compound  space group  case  theory  remark  result
Al1 F1 Se1  P-1  -  optPBE-vdW  -  cell volume per atom 20 Å³/atom
Ag1 Cu5 Se1  P4/mmm  -  SevenNet-0 (machine-learned potential)  -  C44 29.60 GPa; Poisson's ratio from the Hill-averaged bulk and shear moduli 0.378; longitudinal wave velocity of the polycrystalline aggregate 4.009 km s⁻¹; isotropic aggregate V_S 1.778 km s⁻¹; Debye temperature from elastic wave velocities 244.2 K
As1 Br1 Pb1 Sr1  R3m  -  rev-vdW-DF2  -  cell volume per atom 32 Å³/atom
Ir3 Ru1  Pm-3m  -  r2SCAN+SOC  -  DOS near E_F (about ±0.2 eV) 0.935 states/eV per atom
Sr4SeTe3  Cmmm  +2.4% uniaxial strain along [100]  DSH  -  computed bandgap 2.9 eV
ZnY2Cu2  P4/mbm  -  PBEsol  without LO-TO splitting  highest-frequency Γ mode without LO–TO splitting 218 cm-1
MgSc2SiSe6  R-3  -  LDA  -  hole effective mass (harmonic mean over directions) 0.182 m0; Voigt–Reuss–Hill shear modulus 28.93 GPa; Young's modulus (Voigt–Reuss–Hill average) 73.28 GPa; C11 80.43 GPa; C12 25.66 GPa
Bi1 Mg1 Pb2 Sb1  Cmc21  -  GAM  doubtful: it relaxed to a cell whose proportions differ from the given one's by over 8%  heat of formation 0.1 eV atom⁻¹
Ge2SbTe2Se  Pm  -  rVV10  -  cell volume per atom 30 Å³/atom
Ca1 Fe3 O4  Pm-3m  120° magnetic order  HSE06  -  max. atomic spin moment m_s 3.520 Bohr magnetons; energy relative to the FM-initialized state -4.680 meV per Fe atom
B1 Hf1 Ir6 Zr1  F-43m  -  r2SCAN  -  DOS near E_F (about ±0.2 eV) 0.366 states/eV per atom
Fe3 O1 Si1  Cmcm  -  HSE06  -  computed bandgap 0.0 eV
Nb1 S8 W1 Zr2  P3m1  under an applied pressure of 1 GPa  r2SCAN+D3(BJ)  -  DOS near E_F (about ±0.4 eV) 0.318 states/eV per atom
Mg3 O1 Si1  Pm-3m  -  SCAN  -  heat of formation -1.1 eV atom⁻¹
Se5 Ta1  Cmcm  (100)-plane biaxial strain: -1%  r2SCAN+D3(BJ)  -  unit-cell parameter a 3.532 Å; lattice parameter b 13.31 Å; c 12.42 Å; ρ 6.551 g/cm³; mean NN distance 2.521 Å; shortest center-to-vertex distance in the Ta coordination polyhedron 2.607 Å
Mg1 Sn1  Pm-3m  -  HSE06  -  computed bandgap 0.0 eV
Kr  Fm-3m  -  GLLB-SC  doubtful: the result may owe much to the strain of another method's geometry  hole effective mass (harmonic mean over directions) 3.394 m0
Ga4AlBP4Sb2  Cm  -  SevenNet-l3i5 (machine-learned potential)  without LO-TO splitting  highest-frequency Γ mode without LO–TO splitting 560 cm-1
Fe1 H6 Pb2  Fm-3m  -  PET-OMat-S (machine-learned potential)  without LO-TO splitting  highest-frequency Γ mode without LO–TO splitting 1615 cm-1
Ba2 Bi1 Hf1 O6  P-1  -  r2SCAN  -  unit-cell parameter a 6.019 Å; lattice parameter b 6.021 Å; c 6.039 Å; ρ 8.088 g/cm³; mean NN distance 2.224 Å
Au1 Ni9 Sn2  P4/mmm  -  PBEsol  -  cell volume per atom 12 Å³/atom
GeCu2O4  C2/c  -1.5% biaxial strain in the (110) plane, other dimensions held  r2SCAN  -  computed lowest direct band-gap energy E_dir 1.422 eV
ordered MgSn0.5Si0.5N2  I-42m  +0.5% [001] uniaxial strain  LAK  -  cell volume per atom 12 Å³/atom
Mg2Hg4SSe5  P3m1  -3% biaxial strain in the (0001) plane  r2SCAN  -  computed bandgap 0.0 eV